Within HSE06, an O vacancy with added 2 H near the interface of amorphous SiO2 on amorphous InGaZnO4 (model 2) (1.3 Å into the amorphous InGaZnO4 from interface 2) (remark: one site in one model; a lower structure may be missing; not checked against measurements) is found to have a binding energy, positive = bound, referenced to 2 separate H interstitial atoms 5.0 Å into the amorphous InGaZnO4, at EF = EC(a-InGaZnO4) of 0.49 eV.